First-principles data

intermediate formed when Nb(CH3)3F2 undergoes gas-phase ligand exchange with Al(CH3)3 to yield Nb(CH3)4F and Al(CH3)2F, spin multiplicity 1, containing both the breaking and the forming bonds by ωB97X-D3(BJ) -> Nb-F distance (bond that the reaction breaks) 2.08 Å, Nb-F Mayer bond order (bond that the reaction breaks) 0.42, Al-C distance (bond that the reaction breaks) 2.07 Å, Al-C Mayer bond order (bond that the reaction breaks) 0.66, Nb-C distance (bond that the reaction forms) 2.56 Å, Nb-C Mayer bond order (bond that the reaction forms) 0.49